Relaxed structures from a DFT study of a Si dangling bond (backed by three O) near the interface of SiO2 on Si(001) (model 2)

They can include metastable forms and reference structures, such as a clean host or a free molecule. Learned potentials proposed many of the starting structures, and made any amorphous part.

A reaction's end (H7O84SSi167, net moment 1 μB), relaxed in r2SCAN:
259
Lattice="12.1738 0 0 0 12.1738 0 0.0833 -0.0539 29.9199" pbc="T T T"
H 12.146 8.202 0.067
Si 9.077 6.958 0.196
Si 7.03 10.764 0.583
Si 4.119 5.261 0.66
O 7.866 7.949 0.655
Si 0.947 0.437 0.832
O 8.617 5.587 0.926
O 3.882 6.817 1.039
H 3.541 1.251 1.132
Si 10.078 3.025 1.144
Si 11.174 7.769 1.085
O 2.055 11.442 1.134
Si 4.925 1.784 1.228
Si 0.039 4.105 1.24
Si 10.919 11.67 1.268
Si 7.334 8.846 1.944
O 3.005 9.12 1.87
Si 6.158 0.082 2.231
Si 8.744 4.619 2.242
Si 1.15 2.35 2.317
Si 4.75 3.783 2.37
Si 3.556 7.667 2.395
Si 2.527 10.581 2.442
Si 9.936 1.161 2.513
Si 12.069 6.088 2.46
Si 11.005 9.671 2.457
Si 6.75 4.294 3.533
Si 5.6 8.012 3.495
Si 7.94 0.681 3.649
Si 9.048 9.202 3.616
Si 4.361 11.516 3.612
Si 2.975 3.025 3.682
Si 1.813 6.696 3.69
Si 10.289 5.484 3.819
Si 0.65 10.238 3.814
Si 11.666 1.828 3.892
Si 6.14 6.145 4.888
Si 3.692 1.182 4.971
Si 7.321 2.502 4.989
Si 2.405 4.861 5.041
Si 9.654 7.371 5.04
Si 4.953 9.73 5.001
Si 8.504 11.006 5.012
Si 0.068 12.116 5.126
Si 10.983 3.679 5.155
Si 1.239 8.448 5.153
Si 5.501 1.848 6.341
Si 4.304 5.499 6.296
Si 1.911 0.579 6.409
Si 9.123 3.057 6.418
Si 7.868 6.722 6.39
Si 11.519 7.907 6.417
Si 3.119 9.112 6.385
Si 6.717 10.373 6.391
Si 10.35 11.554 6.391
Si 0.631 4.293 6.474
Si 6.113 0.028 7.721
Si 9.753 1.211 7.742
Si 4.893 3.678 7.7
Si 3.696 7.292 7.726
Si 1.262 2.417 7.752
Si 8.509 4.896 7.751
Si 12.157 6.111 7.8
Si 7.292 8.546 7.752
Si 10.952 9.744 7.764
Si 2.503 10.935 7.757
Si 7.939 0.599 9.089
Si 11.596 1.8 9.095
Si 3.079 3.053 9.092
Si 6.697 4.27 9.108
Si 10.331 5.486 9.13
Si 1.849 6.736 9.095
Si 5.479 7.935 9.112
Si 9.123 9.133 9.103
Si 0.637 10.351 9.088
Si 4.312 11.586 9.099
Si 7.307 2.408 10.436
Si 10.957 3.627 10.433
Si 2.456 4.894 10.423
Si 3.685 1.218 10.462
Si 6.107 6.12 10.457
Si 9.738 7.334 10.47
Si 1.24 8.555 10.476
Si 4.889 9.774 10.469
Si 8.542 10.959 10.464
Si 0.034 12.152 10.477
Si 0.615 4.284 11.749
Si 1.872 0.581 11.833
Si 5.504 1.806 11.831
Si 9.134 2.987 11.78
Si 4.277 5.5 11.789
Si 7.921 6.746 11.828
Si 11.562 7.959 11.821
Si 3.058 9.203 11.832
Si 6.715 10.383 11.818
Si 10.38 11.514 11.836
Si 1.271 2.469 13.074
Si 4.929 3.674 13.132
Si 8.51 4.842 13.068
Si 12.14 6.098 13.101
Si 3.677 7.35 13.111
Si 9.733 1.155 13.156
Si 7.362 8.614 13.195
Si 6.053 12.147 13.229
Si 10.996 9.733 13.29
Si 2.436 10.958 13.305
Si 11.631 1.81 14.373
Si 3.1 3.061 14.432
Si 10.288 5.453 14.424
Si 1.795 6.776 14.378
Si 7.9 0.549 14.547
Si 6.752 4.277 14.506
Si 5.513 7.959 14.46
Si 9.155 9.177 14.671
Si 0.616 10.348 14.735
Si 4.269 11.522 14.693
Si 2.58 4.998 15.631
Si 11.003 3.608 15.693
Si 7.428 2.456 15.831
Si 6.357 6.217 15.783
Si 9.409 7.124 15.846
Si 12.194 0.167 15.935
Si 3.676 1.312 15.89
Si 1.132 8.369 16.008
Si 4.82 9.571 16.03
Si 8.515 11.015 16.088
O 7.875 6.659 16.403
Si 0.657 4.453 16.856
Si 4.231 6.053 17
Si 10.154 0.314 17.149
Si 5.561 2 17.138
Si 9.403 2.649 17.131
Si 11.459 7.239 17.16
Si 1.832 0.904 17.294
Si 3.209 8.236 17.285
Si 6.724 9.953 17.39
O 12.165 5.811 17.509
O 5.329 3.355 18.011
O 5.908 0.842 18.209
H 2.236 11.94 18.162
Si 1.479 2.992 18.443
O 9.241 3.475 18.574
Si 4.276 4.406 18.65
O 11.217 7.785 18.665
O 3.036 8.536 18.901
O 10.203 10.147 18.95
Si 6.032 11.563 18.888
O 2.903 3.601 18.985
Si 10.693 11.662 19.238
Si 7.185 8.482 19.316
O 6.284 7.136 19.571
O 8.751 8.084 19.613
Si 10.262 8.677 19.583
O 0.458 2.968 19.703
O 4.659 11.324 19.714
O 0.06 11.724 19.785
O 7.312 11.607 19.893
O 4.889 4.922 20.053
Si 8.954 3.241 20.159
O 7.968 1.964 20.259
O 9.802 0.078 20.455
Si 2.955 8.326 20.511
Si 8.251 0.446 20.711
Si 5.373 6.331 20.67
O 2.435 0.028 20.858
O 10.33 2.898 20.928
O 8.23 4.464 20.944
O 1.441 7.949 20.942
O 4.053 7.223 21
O 10.997 8.785 21.008
Si 3.744 11.245 21.039
Si 11.925 2.792 21.137
Si 0.84 -0.033 21.16
O 3.288 9.716 21.246
O 0.249 1.367 21.71
Si 12.203 7.98 21.741
O 11.685 6.454 21.817
H 6.511 9.172 21.899
O 6.275 5.907 21.955
O 0.153 3.923 22.203
Si 7.347 4.726 22.297
O 0.634 11.042 22.303
O 4.621 11.659 22.322
H 6.436 8.873 22.581
H 7.866 11.059 22.59
S 7.847 0.219 22.724
O 6.667 3.32 22.766
Si 12.003 5.325 22.917
O 0.141 8.691 23.201
O 8.249 5.207 23.559
Si 12.226 10.268 23.583
O 1.125 5.82 23.723
Si 4.645 0 23.849
O 4.972 1.572 23.827
O 10.709 10.793 23.838
O 10.808 5.274 23.983
Si 6.119 2.645 24.145
O 3.175 11.906 24.47
Si 9.423 4.771 24.595
O 9.546 3.157 24.714
O 5.733 11.427 24.777
O 0.972 10.543 24.894
O 8.235 10.573 24.941
O 7.286 1.95 25.042
O 5.448 3.814 25.013
O 3.191 5.257 25.038
O 5.551 6.411 24.97
O 6.286 8.905 25.023
Si 9.745 11.113 25.104
Si 1.607 5.428 25.2
O 9.636 0.542 25.355
Si 8.839 1.947 25.518
Si 4.704 5.137 25.495
Si 6.733 10.387 25.477
Si 2.396 10.989 25.536
O 0.932 3.996 25.61
Si 6.022 7.613 25.935
O 3.293 9.703 25.945
O 9.199 5.453 26.052
O 1.236 6.636 26.219
O 10.387 10.196 26.263
O 2.904 2.501 26.5
O 7.374 7.234 26.73
O 0.449 1.562 26.83
Si 1.365 2.924 26.756
O 2.162 11.777 26.926
O 4.861 7.92 27.015
O 8.874 2.321 27.085
O 4.726 5.164 27.113
O 6.677 10.495 27.103
H 3.603 2.609 27.155
Si 8.281 6.011 27.265
Si 3.719 9.001 27.351
Si 1.083 7.427 27.625
O 12.025 8.511 27.556
Si 11.155 9.89 27.631
Si 0.911 0.255 27.705
O 7.306 4.801 27.747
O 12.035 11.221 27.932
O 2.423 8.276 27.983
O 5.427 2.912 28.067
O 1.159 3.694 28.147
Si 5.77 4.505 28.139
O 5.501 0.294 28.305
O 4.386 10.067 28.389
Si 5.809 10.866 28.445
O 9.278 0.173 28.514
O 9.158 6.581 28.51
Si 8.902 1.75 28.575
O 0.907 6.267 28.758
O 10.003 9.805 28.794
Si 5.87 1.689 29.05
O 1.286 0.798 29.189
O 7.463 1.852 29.298
Si 1.316 4.778 29.311
O 9.902 2.65 29.462
O 5.499 5.122 29.6
Si 9.388 11.118 29.606
O 2.889 4.724 29.76

A reaction's end (H7O84SSi167, net moment 1 μB), relaxed in HSE06:
259
Lattice="12.1738 0 0 0 12.1738 0 0.0833 -0.0539 29.9199" pbc="T T T"
H 12.096 8.153 0.081
Si 9.049 6.939 0.245
Si 7.026 10.744 0.608
Si 4.109 5.241 0.696
O 7.839 7.927 0.694
Si 0.94 0.414 0.865
O 8.589 5.56 0.949
Si 10.059 3.007 1.145
O 3.878 6.793 1.078
Si 11.145 7.742 1.127
H 3.515 1.231 1.176
O 2.047 11.425 1.169
Si 4.902 1.757 1.27
Si 0.016 4.087 1.268
Si 10.918 11.648 1.308
O 2.992 9.099 1.894
Si 7.316 8.83 1.982
Si 6.147 0.057 2.259
Si 1.138 2.334 2.335
Si 8.734 4.593 2.266
Si 4.744 3.763 2.399
Si 3.544 7.652 2.428
Si 9.924 1.15 2.525
Si 12.052 6.066 2.494
Si 10.993 9.649 2.491
Si 2.517 10.557 2.474
Si 5.585 8.003 3.525
Si 6.743 4.273 3.558
Si 9.032 9.189 3.643
Si 4.35 11.495 3.637
Si 7.932 0.664 3.667
Si 2.964 3.006 3.703
Si 1.8 6.678 3.717
Si 10.271 5.463 3.843
Si 0.64 10.217 3.843
Si 11.652 1.815 3.906
Si 6.129 6.129 4.904
Si 3.681 1.165 4.988
Si 7.309 2.483 5.007
Si 4.942 9.714 5.029
Si 8.494 10.994 5.033
Si 2.393 4.842 5.061
Si 9.643 7.354 5.059
Si 0.052 12.101 5.142
Si 10.97 3.662 5.174
Si 1.226 8.429 5.181
Si 4.293 5.484 6.309
Si 1.896 0.564 6.422
Si 5.488 1.833 6.356
Si 9.112 3.036 6.435
Si 7.857 6.705 6.405
Si 11.504 7.889 6.44
Si 3.107 9.098 6.405
Si 6.707 10.362 6.41
Si 10.338 11.539 6.41
Si 0.619 4.276 6.491
Si 6.101 0.015 7.736
Si 4.882 3.666 7.712
Si 3.684 7.274 7.739
Si 9.741 1.196 7.758
Si 1.252 2.4 7.763
Si 8.501 4.878 7.76
Si 12.145 6.095 7.816
Si 7.283 8.534 7.762
Si 10.941 9.729 7.778
Si 2.486 10.923 7.77
Si 7.926 0.585 9.102
Si 11.585 1.784 9.105
Si 3.069 3.041 9.101
Si 6.688 4.254 9.115
Si 10.317 5.468 9.142
Si 1.839 6.724 9.106
Si 5.468 7.923 9.118
Si 9.111 9.122 9.114
Si 0.623 10.338 9.101
Si 4.297 11.576 9.107
Si 7.292 2.392 10.444
Si 10.939 3.609 10.44
Si 2.448 4.88 10.427
Si 3.671 1.209 10.468
Si 6.1 6.107 10.454
Si 9.729 7.321 10.475
Si 1.228 8.544 10.484
Si 4.879 9.762 10.466
Si 8.53 10.95 10.471
Si 12.195 12.138 10.488
Si 0.599 4.273 11.744
Si 1.861 0.569 11.837
Si 5.487 1.797 11.839
Si 9.118 2.967 11.787
Si 4.275 5.485 11.782
Si 7.911 6.735 11.827
Si 11.548 7.95 11.827
Si 3.051 9.192 11.825
Si 6.7 10.375 11.816
Si 10.365 11.509 11.841
Si 1.254 2.462 13.064
Si 4.915 3.671 13.138
Si 8.503 4.828 13.058
Si 12.121 6.084 13.096
Si 3.684 7.336 13.093
Si 9.712 1.141 13.172
Si 7.349 8.607 13.184
Si 6.036 12.132 13.232
Si 10.986 9.728 13.287
Si 2.435 10.947 13.296
Si 1.801 6.756 14.34
Si 11.613 1.815 14.373
Si 3.071 3.067 14.422
Si 10.27 5.439 14.421
Si 6.746 4.277 14.498
Si 5.509 7.944 14.452
Si 7.875 0.529 14.561
Si 9.144 9.157 14.656
Si 0.617 10.344 14.714
Si 4.258 11.508 14.7
Si 2.545 4.995 15.634
Si 10.981 3.605 15.708
Si 7.404 2.449 15.819
Si 6.355 6.214 15.773
Si 9.4 7.114 15.828
Si 12.197 0.164 15.913
Si 3.641 1.314 15.864
Si 1.155 8.357 15.943
Si 4.823 9.549 16.032
Si 8.492 10.977 16.089
O 7.865 6.672 16.404
Si 0.61 4.501 16.874
Si 4.223 6.046 16.969
Si 10.142 0.281 17.102
Si 5.514 2.023 17.093
Si 9.375 2.622 17.117
Si 11.476 7.289 17.077
Si 1.804 0.953 17.284
Si 3.201 8.217 17.253
Si 6.715 9.919 17.425
O 12.115 5.856 17.537
O 5.293 3.342 18.02
O 5.855 0.838 18.15
H 2.196 12.019 18.196
Si 1.458 3.042 18.443
O 11.317 8.039 18.51
O 9.198 3.425 18.588
Si 4.261 4.423 18.637
Si 5.943 11.575 18.832
O 3.003 8.516 18.875
O 2.88 3.644 18.995
O 10.009 10.194 19.147
Si 10.657 11.667 19.205
Si 7.25 8.439 19.308
O 8.81 7.936 19.422
O 6.262 7.155 19.527
Si 10.257 8.655 19.521
O 0.467 2.983 19.736
O 4.591 11.34 19.689
O 12.177 11.697 19.796
O 7.179 11.715 19.919
O 4.894 4.937 20.041
Si 8.952 3.312 20.175
O 9.763 0.226 20.381
O 7.9 2.073 20.393
Si 8.217 0.536 20.547
Si 2.936 8.312 20.476
H 7.015 9.287 20.51
Si 5.373 6.353 20.634
O 2.387 0.016 20.893
O 10.319 2.944 20.944
O 1.433 7.925 20.936
O 8.251 4.539 20.96
O 4.053 7.239 20.98
O 10.959 8.654 20.968
Si 3.699 11.234 21.021
Si 11.917 2.8 21.148
O 3.253 9.708 21.219
Si 0.788 12.128 21.158
O 0.179 1.346 21.702
Si 12.192 7.923 21.717
O 11.72 6.389 21.831
O 6.285 5.961 21.932
O 0.146 3.872 22.27
Si 7.339 4.779 22.297
O 0.554 11.034 22.298
O 4.616 11.635 22.294
H 8.129 10.845 22.366
S 7.842 -0.039 22.624
O 6.628 3.373 22.736
Si 12.012 5.288 22.96
H 9.081 0.246 23.07
O 0.098 8.666 23.168
O 8.239 5.196 23.584
Si 12.203 10.231 23.575
Si 4.623 -0.026 23.827
O 5.014 1.534 23.756
O 1.13 5.783 23.764
O 10.68 10.752 23.871
O 10.797 5.275 24.006
Si 6.117 2.648 24.098
O 3.167 11.899 24.465
Si 9.415 4.788 24.631
O 5.736 11.386 24.711
O 9.552 3.173 24.781
O 7.341 1.885 24.864
O 0.971 10.515 24.861
O 8.222 10.604 24.925
O 5.456 3.757 25.036
O 5.571 6.362 24.975
O 6.319 8.873 25.01
O 3.206 5.215 25.057
Si 1.623 5.395 25.238
Si 9.746 11.078 25.163
O 9.639 0.535 25.268
Si 8.832 1.936 25.518
Si 4.719 5.097 25.514
Si 6.716 10.363 25.472
Si 2.379 10.976 25.529
O 0.947 3.969 25.648
Si 6.023 7.584 25.926
O 3.283 9.703 25.94
O 9.182 5.469 26.079
O 1.252 6.609 26.243
O 10.358 10.171 26.317
O 2.893 2.463 26.565
Si 1.359 2.905 26.808
O 7.354 7.22 26.755
O 0.433 1.549 26.87
O 2.13 11.768 26.905
O 4.835 7.903 26.966
O 8.768 2.22 27.087
O 4.745 5.129 27.123
O 6.653 10.502 27.082
H 3.589 2.594 27.214
Si 8.266 6.009 27.308
Si 3.713 8.988 27.341
Si 1.086 7.405 27.647
O 12.024 8.488 27.566
Si 0.903 0.234 27.732
Si 11.155 9.86 27.683
O 7.302 4.786 27.772
O 12.031 11.195 27.933
O 2.419 8.271 27.974
O 5.432 2.889 28.105
O 1.146 3.687 28.183
Si 5.769 4.48 28.175
O 5.482 0.272 28.321
O 4.397 10.035 28.377
O 9.277 0.138 28.543
O 9.132 6.579 28.549
Si 5.809 10.851 28.459
Si 8.868 1.703 28.606
O 0.913 6.256 28.778
O 10.008 9.784 28.835
Si 5.844 1.656 29.092
O 1.285 0.753 29.211
O 7.439 1.794 29.336
Si 1.306 4.768 29.354
O 9.864 2.636 29.453
O 5.479 5.109 29.619
Si 9.387 11.095 29.655
O 2.876 4.715 29.793

A reaction's end (H7O84SSi167, net moment 1 μB), relaxed in HSE06:
259
Lattice="12.1738 0 0 0 12.1738 0 0.0833 -0.0539 29.9199" pbc="T T T"
H 12.117 8.184 0.08
Si 9.055 6.952 0.221
Si 7.031 10.761 0.597
Si 4.116 5.266 0.678
O 7.848 7.939 0.687
Si 0.943 0.432 0.853
O 8.608 5.582 0.953
O 3.905 6.818 1.072
Si 11.152 7.762 1.106
H 3.536 1.246 1.187
Si 10.066 3.025 1.157
O 2.054 11.448 1.165
Si 4.922 1.777 1.256
Si 0.023 4.106 1.258
Si 10.919 11.664 1.294
O 3.003 9.12 1.894
Si 7.327 8.848 1.966
Si 6.162 0.076 2.247
Si 1.143 2.353 2.325
Si 8.742 4.615 2.266
Si 4.752 3.783 2.383
Si 3.557 7.671 2.418
Si 9.935 1.16 2.527
Si 12.057 6.087 2.479
Si 11.001 9.665 2.478
Si 2.526 10.579 2.463
Si 5.598 8.02 3.517
Si 6.747 4.292 3.55
Si 9.043 9.204 3.632
Si 4.363 11.515 3.625
Si 7.94 0.68 3.662
Si 2.972 3.026 3.687
Si 1.807 6.697 3.7
Si 10.284 5.483 3.838
Si 0.647 10.235 3.829
Si 11.664 1.831 3.901
Si 6.139 6.147 4.898
Si 3.69 1.183 4.975
Si 7.318 2.501 4.999
Si 2.401 4.86 5.046
Si 4.952 9.734 5.018
Si 8.503 11.008 5.024
Si 9.649 7.373 5.051
Si 0.064 12.117 5.131
Si 10.982 3.678 5.165
Si 1.237 8.446 5.164
Si 5.497 1.849 6.346
Si 4.3 5.499 6.298
Si 1.909 0.58 6.409
Si 9.121 3.056 6.424
Si 7.865 6.723 6.399
Si 11.515 7.907 6.423
Si 3.117 9.112 6.392
Si 6.716 10.377 6.401
Si 10.349 11.554 6.396
Si 0.63 4.294 6.479
Si 6.11 0.031 7.724
Si 9.752 1.212 7.743
Si 4.891 3.68 7.7
Si 3.693 7.291 7.727
Si 1.262 2.417 7.751
Si 8.508 4.896 7.753
Si 12.154 6.112 7.802
Si 7.29 8.548 7.755
Si 10.951 9.745 7.766
Si 2.499 10.937 7.757
Si 7.937 0.601 9.086
Si 11.596 1.801 9.091
Si 3.078 3.055 9.089
Si 6.694 4.271 9.105
Si 10.328 5.486 9.129
Si 1.847 6.738 9.093
Si 5.476 7.936 9.11
Si 9.12 9.135 9.102
Si 0.635 10.352 9.085
Si 4.308 11.589 9.096
Si 7.304 2.408 10.429
Si 10.956 3.626 10.425
Si 2.455 4.896 10.415
Si 3.683 1.22 10.457
Si 6.106 6.122 10.45
Si 9.736 7.335 10.464
Si 1.238 8.557 10.47
Si 4.885 9.776 10.46
Si 8.541 10.961 10.457
Si 0.032 12.153 10.47
Si 0.613 4.285 11.737
Si 1.869 0.583 11.823
Si 5.503 1.807 11.821
Si 9.132 2.985 11.767
Si 4.276 5.502 11.778
Si 7.919 6.748 11.819
Si 11.56 7.961 11.812
Si 3.055 9.206 11.821
Si 6.711 10.388 11.804
Si 10.38 11.516 11.825
Si 8.509 4.84 13.049
Si 9.731 1.156 13.143
Si 1.268 2.472 13.059
Si 4.929 3.676 13.117
Si 12.137 6.098 13.086
Si 3.677 7.353 13.094
Si 7.36 8.62 13.175
Si 6.05 12.147 13.217
Si 10.996 9.738 13.278
Si 2.434 10.961 13.291
Si 11.627 1.813 14.356
Si 3.098 3.063 14.41
Si 10.286 5.446 14.404
Si 1.794 6.779 14.354
Si 5.514 7.965 14.439
Si 7.899 0.547 14.529
Si 6.755 4.276 14.486
Si 9.15 9.182 14.648
Si 0.617 10.353 14.719
Si 4.264 11.524 14.678
Si 2.579 5.003 15.603
Si 11 3.606 15.68
Si 7.427 2.451 15.808
Si 6.362 6.223 15.751
Si 9.407 7.126 15.808
Si 12.195 0.175 15.915
Si 3.671 1.317 15.868
Si 1.133 8.37 15.981
Si 4.819 9.573 16.011
Si 8.513 11.016 16.069
O 7.877 6.667 16.368
Si 0.655 4.465 16.831
Si 4.236 6.061 16.956
Si 10.155 0.31 17.124
Si 5.557 2.007 17.112
Si 9.396 2.639 17.111
Si 11.455 7.248 17.119
Si 1.824 0.931 17.275
Si 3.207 8.233 17.254
Si 6.716 9.974 17.373
O 12.155 5.821 17.465
O 5.337 3.376 17.961
O 5.888 0.859 18.195
H 2.226 11.975 18.152
Si 1.489 3.022 18.426
O 9.219 3.444 18.56
Si 4.291 4.424 18.61
O 11.207 7.793 18.619
O 2.921 3.621 18.943
O 3.029 8.508 18.872
O 10.237 10.157 18.935
Si 6.029 11.585 18.875
Si 10.704 11.675 19.222
Si 7.191 8.508 19.306
O 6.299 7.158 19.558
O 8.757 8.113 19.587
Si 10.274 8.682 19.556
O 0.497 3.019 19.705
O 4.67 11.345 19.721
O 0.066 11.761 19.769
O 7.322 11.629 19.858
O 4.907 4.94 20.009
Si 8.964 3.236 20.151
O 7.981 1.965 20.3
O 9.806 0.081 20.434
Si 2.96 8.314 20.483
Si 5.39 6.339 20.643
Si 8.258 0.438 20.709
O 2.44 0.022 20.857
O 10.358 2.907 20.889
O 8.253 4.462 20.941
O 1.453 7.934 20.93
O 4.068 7.225 20.976
O 11.013 8.767 20.977
Si 3.746 11.24 21.033
Si 0.844 -0.011 21.148
Si 11.947 2.821 21.124
O 3.289 9.71 21.203
O 0.278 1.398 21.69
Si 12.216 7.981 21.727
O 11.696 6.462 21.835
O 6.29 5.906 21.925
H 6.795 9.075 21.945
O 0.141 3.936 22.214
Si 7.356 4.726 22.282
O 0.606 11.075 22.293
O 4.605 11.624 22.334
H 7.85 10.998 22.546
H 6.773 8.753 22.621
S 7.852 0.153 22.712
O 6.658 3.33 22.747
Si 11.997 5.333 22.936
O 0.153 8.714 23.173
O 8.248 5.195 23.555
Si 12.226 10.285 23.571
O 1.117 5.814 23.749
O 4.991 1.556 23.799
Si 4.652 -0.011 23.85
O 10.709 10.786 23.852
O 10.796 5.287 23.995
Si 6.118 2.648 24.12
O 3.191 11.919 24.494
Si 9.414 4.783 24.608
O 9.552 3.174 24.753
O 5.74 11.417 24.777
O 0.984 10.557 24.87
O 7.295 1.964 25.008
O 5.425 3.806 24.985
O 5.547 6.405 24.974
O 6.294 8.898 25.041
O 8.237 10.572 24.965
O 3.183 5.263 25.059
Si 9.744 11.118 25.111
Si 1.6 5.429 25.225
O 9.63 0.549 25.343
Si 8.834 1.951 25.522
Si 4.701 5.129 25.491
Si 6.733 10.383 25.491
Si 2.392 11.002 25.54
O 0.929 4.002 25.646
Si 6.008 7.606 25.944
O 3.276 9.715 25.963
O 9.173 5.473 26.058
O 1.224 6.64 26.236
O 10.391 10.217 26.279
O 2.888 2.489 26.526
Si 1.358 2.928 26.788
O 7.343 7.224 26.761
O 0.434 1.574 26.87
O 2.138 11.787 26.924
O 4.831 7.913 27.004
O 8.842 2.292 27.095
O 4.739 5.143 27.105
O 6.663 10.501 27.113
H 3.593 2.608 27.168
Si 8.263 6.01 27.285
Si 3.705 9.001 27.358
Si 1.071 7.433 27.639
O 12.017 8.519 27.571
Si 11.15 9.899 27.646
Si 0.902 0.258 27.726
O 7.301 4.79 27.766
O 2.41 8.279 27.991
O 12.031 11.224 27.957
O 5.415 2.902 28.092
Si 5.764 4.492 28.148
O 1.17 3.701 28.176
O 5.477 0.282 28.335
O 4.388 10.047 28.402
O 9.132 6.577 28.535
Si 5.801 10.859 28.46
O 9.282 0.178 28.55
Si 8.884 1.745 28.593
O 0.893 6.274 28.771
O 10 9.813 28.808
Si 5.852 1.676 29.071
O 1.284 0.786 29.211
O 7.444 1.829 29.312
Si 1.304 4.791 29.335
O 9.867 2.662 29.478
O 5.477 5.117 29.6
Si 9.389 11.118 29.629
O 2.865 4.751 29.808
